We ran RPBE//r2SCAN+rVV10 on the etch step (*O)SiF3 + HF(g) + NH3(g) → *OH + NH3(g) + SiF4(g) (HF breaking the last Si-O back bond, with NH3 as the proton's relay; once the site has reacted with 1 HF) on amorphous SiO<sub>2</sub> slab with an areal density of 4.1 OH per nm² (at a site where one Si atom starts bonded to F at 1.56, F at 1.57, F at 1.57, O at 1.59 Å, 1.45 nm² cell) (remark: r2SCAN+rVV10 missed its lab check on barriers; a barrierless path may exist; a better way to the gas may need less; a higher saddle may lie on the way; one patch of a glass that a learned potential made; one site of one small amorphous model; the saddle covers only a later part of the step; the surface is metastable, as it has a lower form) and found that its overall barrier including desorption (largest rise from any state to a later one) is 0.65 eV.